Task: estimate the r2SCAN meta-GGA result for a (11-20)-oriented surface of rhombohedral FePtPdNi (R3m) (slab thickness = 6.7 Å).
Answer: work function 4.5 eV

Q: What does HISS give for a (110)-oriented surface of tetragonal V5Al4 (I4/mmm) (slab thickness = 12.2 Å)?
A: The work function is 4.7 eV.